Computed values

rock-salt MgO with 1 Be for Mg in 16 formula units, (001) film at +1% biaxial strain, space group Cm, pseudocubic axes a ≤ b by PBEsol on r2SCAN+rVV10 geometries (remark: this method missed its lab check) → optical permittivity along a 3.20, optical permittivity along b 3.20, optical permittivity along c 3.17
Cu (space group Fm-3m), interstitial H at the coherent twin boundary on (111) by PBEsol on r2SCAN geometries (remark: not checked against measurements) → segregation energy (on the lowest site in the fault, negative if bound) -0.025 eV